Compound  Space group  Theory  Bulk modulus K [GPa]
Hf2Ti3N4  P-3m1, No. 164  r2SCAN meta-GGA  242
Y6FeNi  P21/m  r2SCAN meta-GGA  48
LaTaON2  Ima2  r2SCAN+rVV10  202
ZrFe4Al8  I4/mmm  r2SCAN meta-GGA  128
Ti2CO  R-3m  r2SCAN meta-GGA  239
YZrMnB6  Pbam  r2SCAN meta-GGA  231
ordered Zr0.75Ti0.25B2  Fmmm, No. 69  r2SCAN meta-GGA  245
Ca2SnS4  P21/m  r2SCAN meta-GGA  57
ScMoO3  P-1, No. 2  r2SCAN meta-GGA  189
W5Be4B2  I4/mmm  r2SCAN meta-GGA  242
Ba2CaC6O6N6  R-3, No. 148  r2SCAN meta-GGA  59
YScPa2O8  P4/mmm, No. 123  r2SCAN meta-GGA  215
Mn3W2O8  C2/c, No. 15  r2SCAN+U  115
MgVSiO4  Imma, No. 74  r2SCAN+U  196
YZnON  P3m1, No. 156  r2SCAN meta-GGA  151
Ni2Hf3Si2O4  I4/mmm, No. 139  r2SCAN meta-GGA  196